Computed values

Crystal; Symmetry; Case; Method; Remark; Typical N–N nearest-neighbor distance [Å]; Typical separation of N from its nearest Rh neighbour [Å]; Typical separation of N from its nearest Si neighbour [Å]; Typical Rh–Rh nearest-neighbor distance [Å]; Typical separation of Rh from its nearest Si neighbour [Å]; Typical Si–Si nearest-neighbor distance [Å]
orthorhombic RhSi (rhodium silicide); Pnma, #62; randomly distributed substitutional N on Rh sites, 12% of Rh sites, equivalent to 6.0 per 100 total lattice sites; DFT-PBEsol; many defects may have changed form on relaxing; 2.87; 2.35; 1.77; 2.83; 2.38; 2.64